Calculated properties

Crystal & Symmetry & System & Theory & Result & measured \\
\hline
WTiCN & P-3m1 & +1.5% biaxial strain in the (0001) plane & DFT (PBE) & density of states at the Fermi level 0.654 states/eV per atom & - \\
In2Ga2Sb3P & R3m & +2% biaxial strain in the (0001) plane, other dimensions held & DFT (PBE) & density of states at the Fermi level 0.116 states/eV per atom; energy relative to the unstrained cell 7.075 meV/atom; mean in-plane stress, positive in tension 1.815 GPa & - \\
rock-salt CdTe & Fm-3m & - & DFT (r2SCAN) & density of states at the Fermi level 0.420 states/eV per atom; mean Fermi velocity 4.307 10⁵ m/s; shear modulus (Hill average) 22.26 GPa; Young's modulus (Hill average) 58.64 GPa; elastic constant C11 90.06 GPa; elastic constant C12 35.21 GPa & CdTe (F-43m): shear modulus = 14.2 GPa, Young's modulus = 36.5 GPa (polycrystal, 298 K, hot-pressed) \\
ordered W0.5Mo0.5 & Cmmm & +2% biaxial strain in the (100) plane & DFT (r2SCAN) & density of states at the Fermi level 0.467 states/eV per atom; mean Fermi velocity 8.086 10⁵ m/s & - \\
CaCu5-type GdCu5 & - & +1% biaxial strain in the (0001) plane & DFT (PBEsol) & density of states at the Fermi level 0.643 states/eV per atom; spin polarisation near the Fermi level 7.65 %; mean in-plane stress, positive in tension 1.669 GPa & - \\
cubic Laves phase HfNi2 & - & - & DFT (r2SCAN) & density of states at the Fermi level 0.552 states/eV per atom & - \\
TaGeSi & I4mm & -1% uniaxial strain along [110] & DFT (PBEsol) & density of states at the Fermi level 0.275 states/eV per atom; mean Fermi velocity 7.832 10⁵ m/s; energy relative to the unstrained cell 1.826 meV/atom; uniaxial stress, positive in tension -3.921 GPa & - \\
fcc copper & - & +3% uniaxial strain along [111] & DFT (PBEsol) & density of states at the Fermi level 0.301 states/eV per atom; mean Fermi velocity 10.84 10⁵ m/s; energy relative to the unstrained cell 7.534 meV/atom; uniaxial stress, positive in tension 6.565 GPa & - \\